Computed values

r2SCAN predicts that RaHfO₃ (Pm-3m) has a G of 108 GPa and a Young's modulus of elasticity of 267 GPa.
r2SCAN gives NdCoGa (Pnma) a ρ of 7.77 g/cc, an energy relative to competing phases of 75 meV/atom and a Fermi-level density of states of 0.53 per eV per atom.